Simulation summary

- amorphous SiO<sub>2</sub> with 4.1×10¹⁴ OH/cm², reaction [C4H9O3P]H* + MoF6 → [C4H9O3P]MoF5* + HF at a full inhibitor layer of butylphosphonic acid (bound by BuPO3H2 + OH* → PC4H10O3* + H2O; 3.4 per nm²), less one molecule per cell,, 1.45 nm² slab cell, gas phase at 10 Pa: transition-state theory on HSE06-D3(BJ)//r2SCAN+rVV10 (remark: not checked against measurements; a higher saddle may lie on the way; from a constrained structure, not a true saddle; one patch of a glass that a learned potential made; the products lie above the transition state; the slab has a lower form; the top may be a constrained point on the way into the layer; with estimated vibrations) Arrhenius E<sub>a</sub> of the reaction from the adsorbed state at 400 °C 0.95 eV, log10 k<sub>fwd</sub> (k<sub>fwd</sub> in s⁻¹, adsorbed reactant) at 400 °C 6.1, log10 of the reaction probability per impingement at T = 400 °C -5.2
- a-Si<sub>3</sub>N<sub>4</sub> slab terminated by NH<sub>2</sub> (4.3 nm⁻²) and NH (4.3 nm⁻²), reaction [C5H7O2]* + Mo(CO)6 → [C5H7O2]Mo(CO)5* + CO at a full inhibitor layer of acetylacetone (enol) (bound by Hacac + NH2* → C5H7O2* + NH3; 3.4 per nm²), 1.16 nm² slab cell, gas phase at 10 Pa: transition-state theory on HSE06-D3(BJ)//r2SCAN+rVV10 (remark: not checked against measurements; its edge-sharing tetrahedra may be unusually reactive; one patch of a glass that a learned potential made; the slab has a lower form; with estimated vibrations) Arrhenius E<sub>a</sub> of the reaction from the adsorbed state at 250 °C 1.16 eV, log10 k<sub>fwd</sub> (k<sub>fwd</sub> in s⁻¹, adsorbed reactant) at 250 °C 1.9, log10 of the rate constant of the reverse reaction in s⁻¹ at 250 °C 9.3, log10 of the reaction probability per impingement at T = 250 °C -10.7
- clean Ru(0001) surface, reaction Ta(NMe2)5 → C10H29N5Ta* + H* (by C-H scission; Ta(NMe2)5 = pentakis(dimethylamido)tantalum) at a full inhibitor layer of (dimethylamino)trimethylsilane (bound by SiMe3(NMe2) → SiC5H14N* + ½ H2; 1.9 per nm²), less one molecule per cell,, 1.57 nm² slab cell, gas phase at 10 Pa: transition-state theory on rev-vdW-DF2//r2SCAN+rVV10 (remark: not checked against measurements; with estimated vibrations) Arrhenius E<sub>a</sub> of the reaction from the adsorbed state at 250 °C 0.59 eV, log10 k<sub>fwd</sub> (k<sub>fwd</sub> in s⁻¹, adsorbed reactant) at 250 °C 3.9, log10 of the rate constant of the reverse reaction in s⁻¹ at 250 °C 3.5, log10 of the reaction probability per impingement at T = 250 °C -5.6
- Al<sub>2</sub>O<sub>3</sub> (amorphous, bare surface), reaction Hf(NEtMe)4 → Hf(NEtMe)3* + NEtMe* (Hf(NEtMe)4 = tetrakis(ethylmethylamido)hafnium), 1.11 nm² slab cell, gas phase at 10 Pa: transition-state theory on HSE06-D3(BJ)//r2SCAN+rVV10 (remark: r2SCAN+rVV10 missed its lab check on sticking probabilities; an unconfirmed saddle; crowded by its periodic images; includes a rearrangement of the surface; one patch of a glass that a learned potential made; with estimated vibrations) Arrhenius E<sub>a</sub> of the reaction from the adsorbed state at 250 °C 1.24 eV, log10 k<sub>fwd</sub> (k<sub>fwd</sub> in s⁻¹, adsorbed reactant) at 250 °C 2.5, log₁₀ of the forward reaction rate per surface site (s⁻¹) at 250 °C, back reaction ignored 2.5
- clean W(110) surface, reaction HfCl4 → HfCl3* + Cl* at a full inhibitor layer of diethyl sulfide (bound by Et2S → C2H5S* + C2H5*; 2.7 per nm²), 1.48 nm² slab cell, gas phase at 10 Pa: transition-state theory on rev-vdW-DF2//r2SCAN+rVV10 (remark: not checked against measurements; from a constrained structure, not a true saddle; the top may be a constrained point on the way into the layer; with estimated vibrations) Arrhenius E<sub>a</sub> of the reaction from the adsorbed state at 250 °C 0.77 eV, log10 k<sub>fwd</sub> (k<sub>fwd</sub> in s⁻¹, adsorbed reactant) at 250 °C 4.7, log10 of the rate constant of the reverse reaction in s⁻¹ at 250 °C 3.4, log₁₀ of the forward reaction rate per surface site (s⁻¹) at 250 °C, back reaction ignored -4.5
- bare TiN(100), reaction Mo(PhEt)2 → Mo(PhEt)* + PhEt* (Mo(PhEt)2 = bis(ethylbenzene)molybdenum) at a full inhibitor layer of acetic acid (bound by AcOH → C2H3O2* + ½ H2; 5.6 per nm²), less one molecule per cell,, 1.78 nm² cell, gas at 10 Pa: transition-state theory on r2SCAN+rVV10 (remark: not checked against measurements; a spectator ligand has slipped on or left its metal; from a constrained structure, not a true saddle; with estimated vibrations) Arrhenius E<sub>a</sub> of the reaction from the adsorbed state at 250 °C 2.74 eV, log10(A / s⁻¹) for the reaction from the adsorbed state at 250 °C 12.8, log10 k<sub>fwd</sub> (k<sub>fwd</sub> in s⁻¹, adsorbed reactant) at 250 °C -13.5, log10 of the rate constant of the reverse reaction in s⁻¹ at 250 °C -14.3, log10 of the reaction probability per impingement at T = 250 °C -22.7